Calculated properties

* a-SiO₂ (4.1 OH/nm²), reaction O-H* + Hf(NMe2)4 → O-Hf(NMe2)3* + HNMe2 (Hf(NMe2)4 = tetrakis(dimethylamido)hafnium) at a full inhibitor layer of acetic acid (bound by AcOH + OH* → C2H3O2* + H2O; 3.4 per nm²), 1.45 nm² surface unit cell, gas-phase pressure of 10 Pa: transition-state theory on optB88-vdW//r2SCAN+rVV10 (remark: not checked against measurements; from a constrained structure, not a true saddle; one patch of a glass that a learned potential made; the slab has a lower form; with estimated vibrations) log10(r_net / s⁻¹) per site at 150 °C, competing reactions neglected -4.8, log10(r_net / s⁻¹) per site at 250 °C, competing reactions neglected -4.9, log10(r_net / s⁻¹) per site at 350 °C, competing reactions neglected -5.0
* a-Al₂O₃ (7.2 OH/nm²), reaction CHO2* + H* → H2 + CO2* at a full inhibitor layer of HCOOH (bound by HCOOH + OH* → CHO2* + H2O; 4.5 per nm²), supercell area of 1.11 nm²: transition-state theory on ωB97M-V//r2SCAN+rVV10 (remark: r2SCAN+rVV10 missed its lab check on layers' densities and losses; a product that is written as adsorbed lies loose; one patch of a glass that a learned potential made; other bonds change too; the initial surface has a lower form; the loss may only thin the layer; the slab has a lower form; with estimated vibrations) log10(r_net / s⁻¹) per site at 150 °C, competing reactions neglected -14.2, log10(r_net / s⁻¹) per site at 250 °C, competing reactions neglected -8.9, log10(r_net / s⁻¹) per site at 350 °C, competing reactions neglected -5.3, log10(r_net / s⁻¹) per site at 450 °C, competing reactions neglected -2.7
* a-HfO₂ (6.7 OH/nm²), reaction [C4H9S]* + Hf(NEtMe)4 → NEtMe* + [C4H9S]Hf(NEtMe)3 (Hf(NEtMe)4 = tetrakis(ethylmethylamido)hafnium) at a full inhibitor layer of butanethiol (bound by BuSH + OH* → C4H9S* + H2O; 3.3 per nm²), 1.19 nm² surface unit cell, gas-phase pressure of 10 Pa: transition-state theory on r2SCAN+rVV10 (remark: not checked against measurements; from a constrained structure, not a true saddle; one patch of a glass that a learned potential made; with estimated vibrations) log10(r_net / s⁻¹) per site at 150 °C, competing reactions neglected -10.2, log10(r_net / s⁻¹) per site at 250 °C, competing reactions neglected -9.6, log10(r_net / s⁻¹) per site at 350 °C, competing reactions neglected -9.2
* bare tungsten(110), reaction SiH3(NiPr2) → SiH2(NiPr2)* + H* (SiH3(NiPr2) = (diisopropylamino)silane) at a full inhibitor layer of aniline (bound by aniline → C6H6N* + ½ H2; 2.0 per nm²), 1.48 nm² surface unit cell, gas-phase pressure of 10 Pa: transition-state theory on rev-vdW-DF2//r2SCAN+rVV10 (remark: not checked against measurements; assumes that the H is carried off; with estimated vibrations) log10(r_net / s⁻¹) per site at 150 °C, competing reactions neglected 4.3, log10(r_net / s⁻¹) per site at 250 °C, competing reactions neglected 4.3, log10(r_net / s⁻¹) per site at 350 °C, competing reactions neglected 4.3
* bare ruthenium(0001), reaction [C4H4S]* + Ru(tmm)(CO)3 → [C4H4S]Ru(tmm)(CO)2* + CO (Ru(tmm)(CO)3 = tricarbonyl(trimethylenemethane)ruthenium) at a full inhibitor layer of thiophene (bound by thiophene → C4H4S*; 2.5 per nm²), 1.57 nm² surface unit cell, gas-phase pressure of 10 Pa: transition-state theory on rev-vdW-DF2//r2SCAN+rVV10 (remark: not checked against measurements; an unconfirmed saddle; the product can fall back, so it assumes a further step that takes 1 s; the separated products may be too high; with estimated vibrations) log10(r_net / s⁻¹) per site at 150 °C, competing reactions neglected -1.9, log10(r_net / s⁻¹) per site at 250 °C, competing reactions neglected -1.8, log10(r_net / s⁻¹) per site at 350 °C, competing reactions neglected -2.9
* amorphous Si₃N₄, surface groups: 4.3 NH₂/nm² + 4.3 NH/nm², reaction N-[C3H7Cl2Si]* + HfCl4 → N-HfCl3* + [C3H7Cl2Si]Cl at a full inhibitor layer of trichloro(propyl)silane (bound by Si(nPr)Cl3 + H* → SiC3H7Cl2* + HCl; 2.6 per nm²), less one molecule per cell,, 1.16 nm² surface unit cell, gas-phase pressure of 10 Pa: transition-state theory on rev-vdW-DF2//r2SCAN+rVV10 (remark: not checked against measurements; an unconfirmed saddle; its edge-sharing tetrahedra may be unusually reactive; one patch of a glass that a learned potential made; the slab has a lower form; with estimated vibrations) log10(r_net / s⁻¹) per site at 150 °C, competing reactions neglected -15.3, log10(r_net / s⁻¹) per site at 250 °C, competing reactions neglected -12.7, log10(r_net / s⁻¹) per site at 350 °C, competing reactions neglected -10.9
* bare molybdenum(110), reaction [C6H5N]H* + Ru(EtCp)2 → [C6H5N]Ru(EtCp)* + EtCpH (Ru(EtCp)2 = bis(ethylcyclopentadienyl)ruthenium) at a full inhibitor layer of aniline (bound by aniline → C6H6N* + ½ H2; 2.6 per nm²), 1.54 nm² surface unit cell, gas-phase pressure of 10 Pa: transition-state theory on optB88-vdW//r2SCAN+rVV10 (remark: not checked against measurements; with estimated vibrations) log10(r_net / s⁻¹) per site at 150 °C, competing reactions neglected -27.9, log10(r_net / s⁻¹) per site at 250 °C, competing reactions neglected -22.8, log10(r_net / s⁻¹) per site at 350 °C, competing reactions neglected -19.4
* amorphous TiO2 with 4.1 OH per nm², reaction C5H13O2Si* + H2 → C5H14O2Si + H* at a full inhibitor layer of trimethoxy(propyl)silane (bound by Si(nPr)(OMe)3 + H* → SiC5H13O2* + CH4O; 2.0 per nm²), 1.46 nm² cell, gas at 10 Pa: transition-state theory on rev-vdW-DF2//r2SCAN+rVV10 (remark: r2SCAN+rVV10 missed its lab check on layers' densities and losses; one patch of a glass that a learned potential made; the loss may only thin the layer) log10(r_net / s⁻¹) per site at 150 °C, competing reactions neglected -23.5, log10(r_net / s⁻¹) per site at 250 °C, competing reactions neglected -18.5, log10(r_net / s⁻¹) per site at 350 °C, competing reactions neglected -15.1, log10(r_net / s⁻¹) per site at 450 °C, competing reactions neglected -12.6
* bare copper(111), reaction Ru(tmm)(CO)3 → Ru(tmm)(CO)2* + CO* (Ru(tmm)(CO)3 = tricarbonyl(trimethylenemethane)ruthenium) at a full inhibitor layer of diethyl sulfide (bound by Et2S → C4H9S* + ½ H2; 2.7 per nm²), less one molecule per cell,, 1.48 nm² surface unit cell, gas-phase pressure of 10 Pa: transition-state theory on rev-vdW-DF2//r2SCAN+rVV10 (remark: not checked against measurements; the inhibitors move aside, over an unknown barrier; the product can fall back, so it assumes a further step that takes 1 s; with estimated vibrations) log10(r_net / s⁻¹) per site at 150 °C, competing reactions neglected -7.2, log10(r_net / s⁻¹) per site at 250 °C, competing reactions neglected -8.4, log10(r_net / s⁻¹) per site at 350 °C, competing reactions neglected -9.1
* hydroxylated m-ZrO₂(1̄11), bridging OH coverage 4.5 nm⁻², reaction Ru(tmm)(CO)3 → Ru(tmm)(CO)2* + CO (Ru(tmm)(CO)3 = tricarbonyl(trimethylenemethane)ruthenium) at a full inhibitor layer of acetylacetone (enol) (bound by Hacac + OH* → C5H7O2* + H2O; 3.0 per nm²), 1.33 nm² surface unit cell, gas-phase pressure of 10 Pa: transition-state theory on optB88-vdW//r2SCAN+rVV10 (remark: not checked against measurements; from a constrained structure, not a true saddle; the final products' energy is unknown; with estimated vibrations) log10(r_net / s⁻¹) per site at 150 °C, competing reactions neglected -41.7, log10(r_net / s⁻¹) per site at 250 °C, competing reactions neglected -33.9, log10(r_net / s⁻¹) per site at 350 °C, competing reactions neglected -28.5
* clean TiN (100) facet, reaction Ru(PhEt)(Et-chd) → Ru(PhEt)* + Et-chd* (Ru(PhEt)(Et-chd) = (1-ethyl-1,4-cyclohexadiene)(ethylbenzene)ruthenium) at a full inhibitor layer of ethanol (bound by EtOH → C2H5O* + ½ H2; 6.7 per nm²), 1.78 nm² surface unit cell, gas-phase pressure of 10 Pa: transition-state theory on r2SCAN+rVV10 (remark: not checked against measurements; a surface atom is drawn up, over an unknown barrier; from a constrained structure, not a true saddle; its electronic state is in doubt; the final products' energy is unknown; with estimated vibrations) log10(r_net / s⁻¹) per site at 150 °C, competing reactions neglected -69.8, log10(r_net / s⁻¹) per site at 250 °C, competing reactions neglected -56.8, log10(r_net / s⁻¹) per site at 350 °C, competing reactions neglected -47.8
* a-Ta₂O₅ (4.7 OH/nm²), reaction [C5H7O2]* + Ru(tmm)(CO)3 → [C5H7O2]Ru(tmm)(CO)2* + CO (Ru(tmm)(CO)3 = tricarbonyl(trimethylenemethane)ruthenium) at a full inhibitor layer of acetylacetone (enol) (bound by Hacac + OH* → C5H7O2* + H2O; 3.1 per nm²), less one molecule per cell,, 1.27 nm² surface unit cell, gas-phase pressure of 10 Pa: transition-state theory on ωB97M-V//r2SCAN+rVV10 (remark: not checked against measurements; one patch of a glass that a learned potential made; the slab has a lower form; with estimated vibrations) log10(r_net / s⁻¹) per site at 150 °C, competing reactions neglected -9.4, log10(r_net / s⁻¹) per site at 250 °C, competing reactions neglected -7.6, log10(r_net / s⁻¹) per site at 350 °C, competing reactions neglected -6.3